When NiAs-type NiBi [P63/mmc] is calculated with DFT (r2SCAN), the % change in a per 1% change in cell volume is 0.33 and the Δc/c (%) per 1% ΔV/V is 0.33. When PrRhSn intermetallic [P$\bar{6}$2m] is calculated with DFT (r2SCAN), the % change in a per 1% change in cell volume is 0.36 and the Δc/c (%) per 1% ΔV/V is 0.28. When YScO2Te [P21/m] is calculated with DFT (r2SCAN), the % change in a per 1% change in cell volume is 0.46, the percent change in lattice parameter b per 1% change in volume is 0.33 and the Δc/c (%) per 1% ΔV/V is 0.28. When manganese niobium oxide (Mn$_4$Nb$_2$O$_9$) [P$\bar{3}$c1] is calculated with r2SCAN+U, the % change in a per 1% change in cell volume is 0.29 and the Δc/c (%) per 1% ΔV/V is 0.42. We ran DFT (r2SCAN) on YNi3Ga2 [P6/mmm] and found that its % change in a per 1% change in cell volume is 0.38 and its Δc/c (%) per 1% ΔV/V is 0.24. We ran DFT (r2SCAN) on Sr2Cu(BO3)2 [P21/c] and found that its % change in a per 1% change in cell volume is 0.67, its percent change in lattice parameter b per 1% change in volume is -0.01 and its Δc/c (%) per 1% ΔV/V is 0.56. When SnSb$_4$Se$_7$ [P$\bar{3}$m1] is calculated with r2SCAN+rVV10, the % change in a per 1% change in cell volume is 0.17 and the Δc/c (%) per 1% ΔV/V is 0.66. We ran r2SCAN+rVV10 on niobium telluride (Nb$_3$Te$_4$) [P6$_3$/m] and found that its % change in a per 1% change in cell volume is 0.42 and its Δc/c (%) per 1% ΔV/V is 0.17.